formula  space group  functional  result
Ta4YC4  I4/m  r²SCAN  elastic constant (C16) 49.0 GPa
K3Ca2NpSe6  C2/m  r2SCAN+rVV10  hole mass (along a) 2.1 m_e; hole mass (along b) 22 m_e
SnInCuSe4  I-4  r2SCAN+rVV10  band centre from the valence band top (filled shells, Sn 5s) -8.27 eV; electrons per atom (filled shells, Sn 5p) 2.0; electrons per atom (filled shells, Se 4p) 4.5; band centre from the valence band top (filled shells, Se 4p) -3.01 eV
AlZn3Y2  Cm  r²SCAN  energy of formation -0.5 eV/atom